Simulation summary

Within SCAN+rVV10, MgNiP (100) [P4/nmm] (9.4 Å thick layer) (remark: doubtful: it includes the strain energy of another functional's geometry) is found to have a surface energy of 1.33 J/m2.

Pd2Te (001) [I4/mmm] (4.1 Å thick layer) was studied in r2SCAN+rVV10, where its surface energy equals 1.55 J/m2.

Li2TaO3 (010) [C2/m] (4.4 Å thick layer) was studied in LDA, where its surface energy equals 2.39 J/m2.

HfTi2Al4 (101) [I4/mmm] (4.1 Å thick layer) was studied in HSE06 (remark: doubtful: it includes the strain energy of another functional's geometry), where its surface energy equals 1.91 J/m2.

MnPdGa2 (110) [P4/mmm] (5.9 Å thick layer) was studied in PET-OMat-S (machine-learned potential), where its surface energy equals 1.06 J/m2.

Within HSE06, La3Si2C2 (100) [I4/mmm] (9.5 Å thick layer) (remark: doubtful: it includes the strain energy of another functional's geometry) is found to have a surface energy of 1.22 J/m2.

Ba3TcO6 (010) [C2/m] (9.0 Å thick layer) was studied in PBEsol, where its surface energy equals 0.77 J/m2.

Within r2SCAN, ordered GaP0.5As0.5 (11-20) [R-3m] (9.8 Å thick layer) is found to have a surface energy of 0.83 J/m2.

CaAg2Zn2 (100) [I4/mmm] (8.3 Å thick layer) was studied in vdW-DF3-opt1 (remark: doubtful: it includes the strain energy of another functional's geometry), where its surface energy equals 0.98 J/m2.

LaYAuZn (110) [P4mm] (10.2 Å thick layer) was studied in PBEsol, where its surface energy equals 1.01 J/m2.

TaFePt2 (100) [I4/mmm] (5.7 Å thick layer) was studied in PBEsol, where its surface energy equals 2.91 J/m2.

Within r2SCAN, the (110) surface of CaAg2In [Fm-3m] (7.3 Å film) is found to have a surface energy of 0.73 J/m2.

Within r2SCAN+rVV10, HfTe4 (110) [P4/mcc] (18.4 Å thick layer) is found to have a surface energy of 0.30 J/m2.

Within PBEsol, Au2Cu3In (10-10) [P-62m] (8.5 Å thick layer) is found to have a surface energy of 1.19 J/m2.

A (100)-oriented surface of barium metatitanate (BaTiO3) [C2/m] (12.9 Å thick layer) was studied in SevenNet-0 (machine-learned potential), where its surface energy equals 0.21 J/m2.

Within PBEsol, FePt4 (10-11) [R-3m] (4.7 Å thick layer) is found to have a surface energy of 2.10 J/m2.

Within HSEsol, Rh4PtGa5 (101) [P4/mmm] (8.6 Å thick layer) (remark: doubtful: it includes the strain energy of another functional's geometry) is found to have a surface energy of 2.17 J/m2.

Within PET-OMat-S (machine-learned potential), Ba2SrAg (100) [Pnma] (8.5 Å thick layer) is found to have a surface energy of 0.32 J/m2.

A (010)-oriented surface of zirconium(IV) oxide (ZrO2) [C2/m] (10.4 Å thick layer) was studied in HISS+SOC (remark: doubtful: it includes the strain energy of another functional's geometry), where its surface energy equals 1.65 J/m2. When ZrO2 (monoclinic, P21/c) is measured, the mean surface energy is 3.4 J/m² (surface enthalpy, anhydrous surface, averaged over facets, calorimetry on nanoparticles).

Within r2SCAN, LaCu2GaSn (100) [P4/nmm] (8.7 Å thick layer) (remark: doubtful: the cells may differ in a second way, such as a distortion that only some of them made, so their differences needn't come from the stated change) is found to have a surface energy of 1.22 J/m2.

CaY2Cu (110) [P4/mmm] (4.9 Å thick layer) was studied in r2SCAN, where its surface energy equals 0.80 J/m2.

TlAuI6 (110) [C2/m] (12.9 Å thick layer) was studied in MACE-MPA-0 (machine-learned potential), where its surface energy equals 0.04 J/m2.

Within r2SCAN+SOC, Pt8Pd (110) [I4/mmm] (11.7 Å thick layer) (remark: doubtful: it includes the strain energy of another functional's geometry) is found to have a surface energy of 2.06 J/m2.

Within HSE06, IrCo2AgAl4 (11-20) [R-3m] (6.3 Å thick layer) (remark: doubtful: it includes the strain energy of another functional's geometry) is found to have a surface energy of 1.58 J/m2.